Calculated properties

crystal, space group, system, theory, result
FeCoNi₂, "Pmma, no. 51", same cell size and shape as FePtNi₂, revPBE, N(E) within ~0.2 eV of EF 0.948 states/eV per atom; spin polarisation in the vicinity of the Fermi level -67.01 %; largest on-site spin moment 2.924 μB
YGaAl2N4, P-42m, -, SevenNet-0+D3(BJ) (machine-learned potential), isotropic shear modulus μ (Hill approximation) 57.53 GPa; Young's modulus (Voigt–Reuss–Hill average) 154.6 GPa; elastic stiffness coefficient c11 210.7 GPa; elastic stiffness coefficient c12 139.0 GPa; elastic stiffness coefficient c13 140.3 GPa; elastic stiffness coefficient c33 227.2 GPa